Rh2O3(II)-type aluminium oxide, (100) slab, 3.5 Å film by rigid-ion Morse (force field) → surface energy per unit area 2.68 J/m^2 [measured: Al2O3 (phase not stated): mean surface energy 0.905 J/m² (polycrystal)]
rhombohedral BiSeTeTl [R3m], (11-20) slab, 8.7 Å film by r²SCAN (remark: doubtful: it includes the strain energy of another functional's geometry) → surface energy per unit area 0.29 J/m^2